RPBE//rev-vdW-DF2 run on the reaction Ni(iPr-dad)2(g) + 6 N2H4(g) → Ni(s) + 16 HCN(g) + 20 H2(g), iPr-dad: 1,4-diisopropyl-1,4-diazabutadiene (remark: this method missed its lab check, putting depositions too far uphill) finished: electronic reaction energy = 19.63 eV, reaction free energy with each gas at 1 bar (200 °C) = -5.51 eV, reaction free energy with each gas at 1 bar (300 °C) = -9.60 eV, reaction free energy with each gas at 1 bar (400 °C) = -13.75 eV
r2SCAN (VASP) run on Ag (No. 225), interstitial nitrogen at a coherent (111) twin boundary finished: Bader charge of N (on the lowest site in the fault) = -1.0 e, shortest N-Ag distance (on the lowest site in the fault) = 2.192 Å, Bader charge of N (far from the fault) = -1.0 e, shortest N-Ag distance (far from the fault) = 2.201 Å, relaxation volume (far from the fault) = 5.7 Å³
RPBE run on Si diffusion along the Σ = 5 symmetrical [001] tilt boundary on the (210) plane in body-centred cubic W (remark: the same calculation in r2SCAN missed its lab check; may depend on the cell's width) finished: energy of the pair of substitutional Si and a vacancy on W sites above the most stable state of Si there = 1.39 eV
r2SCAN ΔSCF on r2SCAN+rVV10 geometries run on bare Rh(111), C atom (bonded to 3 H and C) of intact adsorbed Pt(MeCp)Me3, coverage 1.01 per nm² (remark: not checked against measurements; partly dissociated, with a bond stretched by over 18%) finished: core-level C 1s binding-energy shift (relative to C bonded to 3 H and C in gaseous Pt(MeCp)Me3, after adding the adsorbate-free surface's work function) = -1.65 eV, initial-state part of the C 1s shift (relative to C bonded to 3 H and C in gaseous Pt(MeCp)Me3, after adding the adsorbate-free surface's work function) = 0.63 eV, final-state (screening) part of the C 1s shift (relative to C bonded to 3 H and C in gaseous Pt(MeCp)Me3, after adding the adsorbate-free surface's work function) = -2.28 eV
LAK on r2SCAN geometries run on wurtzite CdSe, space group P6₃mc (No. 186), doped with Br at 2.78% of the Se sites (4.9×10^20 cm^-3), periodic array of neutral dopants, at the undoped r2SCAN+rVV10 lattice, no spin-orbit coupling (remark: not checked against measurements) finished: Fermi level above the conduction band edge = 1.001 eV
r2SCAN+rVV10 run on α-cristobalite SiO2(101) with 4.9 single silanols per nm², band of the bend of OH bonded to La (one mode per cell) at the reacting site before the step La-O-H* + Hf(NMe2)4 → La-O-Hf(NMe2)3* + HNMe2 (earlier: LaCp3 binds at O-H and loses Cp as CpH, then H2O replaces the grafted group's Cp with OH, releasing CpH (twice)), 1.6 nm² cell (remark: other bonds also changed, which the equation doesn't show; less sure, as it couples to atoms that were held) finished: share of the named motion in the band = 67 %
optB88-vdW//rev-vdW-DF2 run on CCC on the Al/Ru-terminated (110) surface of RuAl (remark: the same calculation in rev-vdW-DF2 missed its lab check) finished: formation energy (against CH4(g) and H2(g)) = 4.86 eV
ωB97X-D3(BJ) run on reactant complex (RC) of the oxidative addition Pt(CH3)2(CO)(g) + SiH2Cl2(g) → Pt(SiH2Cl)(CH3)2Cl(CO)(g), singlet finished: entropy at 298 K and 1 bar relative to the separated reactants = -176.0 J/(mol K), Pt-H distance (additional bond between the two reactants) = 1.66 Å, Pt-H Mayer bond order (additional bond between the two reactants) = 0.51, total Hirshfeld charge on the first reactant's atoms = 0.10 e
r2SCAN+rVV10 run on initially bare CoSi2(111), ending in a Si-Co-Si trilayer, after adsorbing 3.6 S per nm², 1.10 nm² cell (remark: a rebuilt layer, which a real surface needn't reach) finished: number of broken back bonds in the cell = 3
r2SCAN on HSE06 geometries run on baddeleyite (O2Zr), N_O-Al_Zr, charge +1, spin 1/2, on the O site with 3 Zr at a mean 2.09 Å, about C1 symmetry, nucleus: Zr with 6 O at 2.03 to 2.30 Å and 1 N at 2.24 Å, 2.24 Å from the atom with the most spin (remark: this charge is never the stable one) finished: quadrupole coupling eQVzz/h of ⁹¹Zr = -49.4 MHz, net spin on the atom (in its Voronoi cell) = -0.013 electrons
r2SCAN run on amorphous In-Ga-Zn-O (In:Ga:Zn = 2:1:2), O atom (bonded to 3 In and 1 Ga; 3.98 Å from the defect) at interstitial H (charge +1; as a hydroxyl; nearest metals In at 2.5 Å, In at 2.5 Å, In at 2.7 Å, Zn at 3.0 Å and In at 3.3 Å) (remark: not checked against measurements; a learned potential made the glass; without the cell's charged background, about 0.2 eV higher per unit of positive charge; with the core hole its sign may differ) finished: initial-state O 1s binding-energy shift (relative to its element's mean in the defect-free film) = -0.07 eV, initial-state O 1s binding-energy shift (relative to the same atom without the defect) = 0.11 eV
r2SCAN run on HfZrO4 (Pc), Sc on Hf's site next to Ti on Hf's site, polar orthorhombic phase, Hf and Zr in alternate (001) planes, charge -1 (remark: such values missed their lab check, which had only other elements) finished: initial-state Zr 3d binding-energy shift from the perfect crystal (one atom 3.3 Å from the defect's centre) = -0.27 eV
r2SCAN+rVV10 run on a vacancy of Sn in free-standing monolayer 1T-SnSe2 (remark: the same atoms are lower as another defect; such values missed their lab check) finished: transition level above valence band (+2/0) = 0.19 eV, transition level below conduction band (+2/0) = 0.91 eV, transition level relative to the vacuum level (+2/0) = -6.14 eV
HSE06 run on CdTe, point defect Zn_Cd, in its lowest form at each charge (remark: not checked against measurements) finished: change in formation energy at a hydrostatic volume change of -1.5% (charge 0) = -52 meV, change in formation energy at a hydrostatic volume change of +1.5% (charge 0) = 50 meV, change in formation energy at -2% biaxial strain in the (001) plane (charge 0) = -47 meV, change in formation energy at +2% biaxial strain in the (001) plane (charge 0) = 50 meV, change in formation energy at -1% strain under uniaxial stress along [110] (charge 0) = -12 meV, change in formation energy at +1% strain under uniaxial stress along [110] (charge 0) = 12 meV
LAK on r2SCAN geometries run on amorphous In-Ga-Zn-O (In:Ga:Zn = 3:1:1), In atom (bonded to 6 O; 3.94 Å from the defect) at an O vacancy holding one H (charge -1; as H on metal; the missing O was bonded to 3 In and 1 Zn; nearest metals In at 2.0 Å, Zn at 2.2 Å, In at 2.3 Å, In at 2.3 Å and Ga at 3.0 Å) (remark: such values missed their lab check, which had only other elements; a learned potential made the glass; it may ionize in a larger cell; metals trap two of the electrons, and in HSE06 such forms are almost never as stable as charge +1; includes a lasting rearrangement of the glass) finished: quadrupole coupling C_Q of ¹¹⁵In = -156 MHz
PBE0-D3(BJ)/SMD//B3LYP-D4 run on aqueous reaction NH2OH + H16Si10 (SMILES [SiH2]1[SiH]2[SiH2][SiH]3[SiH2][SiH]1[SiH2][SiH]([SiH2]2)[SiH2]3) → H19NOSi10 (SMILES NO[SiH]1[SiH2][SiH]2[SiH2][SiH]([SiH3])[SiH2][SiH]([SiH2]1)[SiH2]2), undissociated molecules at 1 mol/L in pure water, no explicit solvent (remark: checked against only a few measurements) finished: Gibbs energy of reaction at 25 °C = 6.6 kJ/mol
rev-vdW-DF2 run on the reaction Co(CO)3(NO)(g) + O3(g) → Co(s) + 3 CO2(g) + NO(g) (remark: this method missed its lab check, putting depositions too far uphill) finished: electronic reaction energy = -7.03 eV, reaction free energy with each gas at 1 bar (200 °C) = -8.04 eV, reaction free energy with each gas at 1 bar (300 °C) = -8.26 eV, reaction free energy with each gas at 1 bar (400 °C) = -8.47 eV
rev-vdW-DF2 run on bare NiAl(110), ordered monolayer of the thiol C12H23F3S (R-SH → RS* + ½ H2, R = 12,12,12-trifluorododecyl), 4.33 molecules per nm², 1 per cell (remark: this kind of calculation missed its lab check; such tilts were far too large) finished: tilt of the tails from the surface normal = 39 degrees
HSE06 run on monoclinic HfO2, La_Hf-C_O, in its lowest form at each charge (remark: it may have changed its form; not checked against measurements) finished: change in formation energy at -2% biaxial strain in the (001) plane (charge -1, Fermi level at the valence band top) = 524 meV
LAK on r2SCAN geometries run on amorphous In-Zn oxide (In:Zn = 2:1), O atom (bonded to 2 In and 2 Zn; 2.68 Å from the defect) at interstitial H (charge +1; as a hydroxyl; nearest metals Zn at 2.4 Å, In at 2.5 Å, In at 2.6 Å, In at 2.7 Å and Zn at 2.8 Å) (remark: such values missed their lab check; a learned potential made the glass) finished: quadrupole coupling C_Q of ¹⁷O = -1.61 MHz
HSE06 on r2SCAN geometries run on amorphous In-Ga-Zn-O (In:Ga:Zn = 1:2:1), Zn atom (bonded to 3 O and 2 H; to 4 O without the defect; 1.66 Å from the defect) at an O vacancy holding two H (charge 0; as two H on metals; the missing O was bonded to 2 Ga and 1 Zn; nearest metals Zn at 1.7 Å, Ga at 1.9 Å, Ga at 2.1 Å, Ga at 3.1 Å and Zn at 3.3 Å) (remark: such values missed their lab check; a learned potential made the glass) finished: quadrupole coupling C_Q of ⁶⁷Zn = 14.4 MHz
HSE06 run on Zn_i near the a-Al2O3/a-InGa3Zn2O8 interface, 0.7 Å into the amorphous InGa3Zn2O8 from interface 2, bonded to 4 O at charge +2 (remark: one site in one model) finished: net spin moment (charge state +2) = 0.00 μB, length of the Zn atom's shortest bond, to O (charge state +2) = 1.981 Å, intrinsic atomic orbital (IAO) charge of the Zn atom (charge state +2) = 1.53 e
HSE06 run on GaP, V_P-mediated As_P diffusion, path: the lowest for long-range travel, charge -1 (remark: not checked against measurements) finished: migration barrier = 2.59 eV
DD-PBE0 run on O vacancy occupied by two H in amorphous In-Ga oxide with In:Ga = 1:5, Fermi level at the conduction band minimum, against ½O2 and ½H2 (remark: a learned potential made the glass; not checked against measurements) finished: standard deviation over sites of the formation energy (charge +2) = 0.48 eV
HSE06 on r2SCAN+rVV10 geometries run on antiparallel bilayer of CdI2-type PbCl2 with AbC AcB stacking, sites lettered from the bottom, anions in capitals (remark: not checked against measurements) finished: valence band maximum relative to the vacuum above (at K) = -7.988 eV, share of the valence band maximum on layer 1 from the bottom = 2 %, share of the valence band maximum on layer 2 from the bottom = 98 %, conduction band minimum relative to the vacuum above (at Γ) = -4.049 eV, share of the conduction band minimum on layer 1 from the bottom = 88 %, share of the conduction band minimum on layer 2 from the bottom = 12 %
r2SCAN run on Si, Se_Si-Al_Si, net spin 0 μB at charge +1 and 1 μB at charge 0 (remark: such barriers missed their lab check, and real ones can be far lower) finished: Marcus capture barrier (electron capture at charge +1) = 0.13 eV, classical capture barrier from the configuration-coordinate curves (hole capture at charge 0) = 1.60 eV, Marcus capture barrier (hole capture at charge 0) = 1.95 eV
PBEsol on r2SCAN geometries run on CHf (No. 225), point defect Ag_C, rich limits set by the pure elements or spontaneous vacancies, ignoring other compounds (remark: not checked against measurements) finished: solution energy (Hf-rich, Ag from bulk Ag) = 3.82 eV, solution energy (C-rich, Ag from bulk Ag) = 5.04 eV
PBE0-D3(BJ)/SMD//B3LYP-D4 run on the aqueous cleavage of the Si-O bond of SiF3-OSO2OH (a cluster model of SiO2 in sulfuric acid) by HF with H3O⁺, 3 further explicit waters, etchant at 1 mol/L, its parts already together, associative path (remark: this method missed its lab check) finished: Gibbs energy of the intermediate relative to the separated reactants (adduct, 25 °C) = -30.4 kJ/mol
DD-PBE0 on HSE06 geometries run on hexagonal La2O3 (No. 164), V_O-Hf_La, charge 0, spin 1/2, on the O site with 4 La at a mean 2.39 Å, about Cs symmetry, nucleus: La with 7 O at 2.37 to 2.78 Å, 3.86 Å from the atom with the most spin (remark: this charge is never the stable one) finished: net spin on the atom (in its Voronoi cell) = 0.040 electrons
r2SCAN run on amorphous In-Ga-Zn oxide (In:Ga:Zn = 4:2:3), O atom (bonded to 2 In and 2 Zn; 3.91 Å from the defect) at an O vacancy with one H 2.2 Å away (charge -1; as H on metal; the missing O was bonded to 2 In and 2 Ga; the metals nearest to the vacant site are In at 1.5 Å, Zn at 1.7 Å, In at 2.3 Å, Ga at 2.8 Å and Ga at 3.7 Å) (remark: not checked against measurements; a learned potential made the glass; metals trap two of the electrons, and in HSE06 such forms are almost never as stable as charge +1; without the cell's charged background, about 0.2 eV higher per unit of positive charge; with the core hole its sign may differ) finished: initial-state O 1s binding-energy shift (relative to its element's mean in the defect-free film) = -0.63 eV, initial-state O 1s binding-energy shift (relative to the same atom without the defect) = 0.05 eV
PBEsol ΔSCF on r2SCAN geometries run on 4H-CSi, point defect Rh_i, 4H polytype, charge -1, atom: Si with 4 C at 1.76 to 1.89 Å, 3.8 Å from the defect (remark: such values missed their lab check; the frozen core may make Si's shifts 10 to 20% too large) finished: core-level Si 2p binding-energy shift (relative to the same site in the perfect crystal) = -0.70 eV, core-level Si 2p binding-energy shift (relative to the mean over Si's sites in the perfect crystal) = -0.68 eV
r2SCAN run on Mg-segregated Mo(110)/wz-AlN(000-1) coincidence interface, N-terminated, one solute atom per 0.84 nm², matched at 6:5 surface cells, rotated by 19.5°, AlN strained by 1.4% and -0.6% (remark: this method missed its lab check; an idealized interface, with no sites tried inside the AlN; includes a transfer of charge that parted faces wouldn't have) finished: Rice-Wang change in the work of separation per solute atom (negative if embrittling) (solute on the AlN fracture surface) = -3.47 eV, change in the work of separation per area (solute on the AlN fracture surface) = -0.66 J/m²